First-principles data

1. La2Mn2Co15 (R-3m): r2SCAN meta-GGA Co 3d PDOS per atom integrated over occupied states 7.8, centre of gravity of the occupied Co 3d states with respect to the Fermi energy -2.68 eV
2. CeUVO6 (P-31c): r2SCAN+U U 5f PDOS per atom integrated over occupied states 2.4, barycentre of the filled part of the U 5f band referenced to the valence band edge Ev -4.07 eV, V 3d PDOS per atom integrated over occupied states 3.1, barycentre of the filled part of the V 3d band referenced to the valence band edge Ev -3.04 eV, O 2p PDOS per atom integrated over occupied states 4.7, barycentre of the filled part of the O 2p band referenced to the valence band edge Ev -4.48 eV
3. low-temperature argyrodite Cu8GeS6: r2SCAN meta-GGA Cu 3d PDOS per atom integrated over occupied states 9.8, barycentre of the filled part of the Cu 3d band referenced to the valence band edge Ev -2.27 eV, Ge 4s PDOS per atom integrated over occupied states 1.2, barycentre of the filled part of the Ge 4s band referenced to the valence band edge Ev -11.40 eV, Ge 4p PDOS per atom integrated over occupied states 2.2, S 3p PDOS per atom integrated over occupied states 4.8
4. Nb2MoGa2 (P4/mbm): r2SCAN meta-GGA Ga 4p PDOS per atom integrated over occupied states 2.3, centre of gravity of the occupied Ga 4p states with respect to the Fermi energy -3.24 eV
5. Hf2ZnC (R3m): r2SCAN meta-GGA Hf 5d PDOS per atom integrated over occupied states 3.0, centre of gravity of the occupied Hf 5d states with respect to the Fermi energy -2.48 eV, Zn 3d PDOS per atom integrated over occupied states 9.9, centre of gravity of the occupied Zn 3d states with respect to the Fermi energy -6.88 eV, C 2p PDOS per atom integrated over occupied states 3.3, centre of gravity of the occupied C 2p states with respect to the Fermi energy -3.45 eV
6. LuYO3 (C2): r2SCAN meta-GGA Lu 5d PDOS per atom integrated over occupied states 1.2, barycentre of the filled part of the Lu 5d band referenced to the valence band edge Ev -2.30 eV, Lu 4f PDOS per atom integrated over occupied states 14, barycentre of the filled part of the Lu 4f band referenced to the valence band edge Ev -1.47 eV, Y 4d PDOS per atom integrated over occupied states 1.2, barycentre of the filled part of the Y 4d band referenced to the valence band edge Ev -2.30 eV
7. Y4GeSbSe2 (P2/m): r2SCAN+rVV10 Y 4d PDOS per atom integrated over occupied states 2.0, Ge 4s PDOS per atom integrated over occupied states 1.4, centre of gravity of the occupied Ge 4s states with respect to the Fermi energy -8.36 eV, Ge 4p PDOS per atom integrated over occupied states 3.3, centre of gravity of the occupied Ge 4p states with respect to the Fermi energy -1.92 eV, Sb 5s PDOS per atom integrated over occupied states 1.5
8. La3Y (Cmmm): r2SCAN meta-GGA La 5d PDOS per atom integrated over occupied states 2.4, centre of gravity of the occupied La 5d states with respect to the Fermi energy -0.93 eV, La 4f PDOS per atom integrated over occupied states 0.1, centre of gravity of the occupied La 4f states with respect to the Fermi energy -0.56 eV, Y 4d PDOS per atom integrated over occupied states 1.8, centre of gravity of the occupied Y 4d states with respect to the Fermi energy -0.84 eV